| Formula | Symmetry | Case | Method | Remark | Result | experiment |
|---|---|---|---|---|---|---|
| PtZn$_2$Ga | #194 | - | PET-OMat-S (machine-learned potential) | - | modulus of rigidity (Hill average) 37.85 GPa; Hill-averaged Young's modulus 102.2 GPa; elastic tensor component C$_{11}$ 187.1 GPa; elastic tensor component C$_{12}$ 114.0 GPa; elastic tensor component C$_{13}$ 60.99 GPa; elastic tensor component C$_{33}$ 180.5 GPa | - |
| Ti$_4$C$_2$SnPb | #10 | - | MACE-MPA-0 (machine-learned potential) | - | mean atomic volume 15.6 Å3/atom | - |
| C$_{10}$H$_6$Cl$_2$CuI$_4$N$_2$ | #2 | - | r²SCAN+D3(BJ)-ATM | - | maximum atom-resolved spin moment 0.577 Bohr magnetons | - |
| Ga2SiSe | Aem2 | - | MS2 | doubtful: it includes the strain energy of another functional's geometry | ΔE$_f$ -0.16 eV atom⁻¹ | - |
| Co$_3$Ni | #194 | ε = -2.4% along [1$\bar{1}$00], all other strain components zero | PBEsol | - | average nearest-neighbor distance ⟨d$_{NN}$⟩ 2.399 angstrom; minimum first-shell coordination distance d$_{min}$ of Ni 2.406 angstrom; maximum first-shell Ni–neighbour separation r$_{max}$ 2.452 angstrom | - |
| MgCu$_2$In$_2$S$_5$ | #8 | - | CAM-B3LYP | doubtful: it includes the strain energy of another functional's geometry | E − E(Cm ordering) 68.74 meV/atom | - |
| Ba$_2$OHI | #12 | - | r2SCAN | - | a-axis length 14.26 angstrom; unit cell dimension b 4.359 angstrom; c-axis lattice parameter 10.69 angstrom; theoretical density 4.832 g/cm^3; average nearest-neighbor distance ⟨d$_{NN}$⟩ 2.777 angstrom | - |
| D022 VAl$_3$ | #139 | - | r2SCAN | - | a-axis length 3.742 angstrom; c-axis lattice parameter 8.236 angstrom; theoretical density 3.798 g/cm^3; average nearest-neighbor distance ⟨d$_{NN}$⟩ 2.646 angstrom; minimum first-shell coordination distance d$_{min}$ of V 2.646 angstrom; maximum first-shell V–neighbour separation r$_{max}$ 2.782 angstrom | a = 3.78, c = 8.321 Å (D022) |
| Mo2Ru7Co3 | Pm | - | SevenNet-0 (machine-learned potential) | - | ΔE$_f$ 0.06 eV atom⁻¹ | - |
| TaTiCo$_3$Cu | #160 | uniaxially strained by +2.4% along [0001] | HSE06 | - | mean atomic volume 12.5 Å3/atom | - |
| Hf$_3$Zr$_3$CoBi$_2$ | #189 | - | LDA | - | mean atomic volume 20.6 Å3/atom | - |
| Sc3SiS2 | Immm | -1% biaxial strain in the (001) plane | r2SCAN | - | mean atomic volume 18.4 Å3/atom | - |